Calculated properties

Formula & Symmetry & Case & Theory & Mean atomic volume [Å³ per atom] \\
\hline
AlCu₂ScSe₄ & Aem2, no. 39 & - & PBEsol & 22.5 \\
CuSb₃Sr₂Zn₂ & P6₃/mmc, no. 194 & P = 0.5 GPa & PBEsol & 25.7 \\
ZrTa2C3 & I4/mmm & -2.4% uniaxial strain along [100] & r²SCAN & 11.6 \\
Ti5CrMn6 & Immm & - & PBEsol & 12.3 \\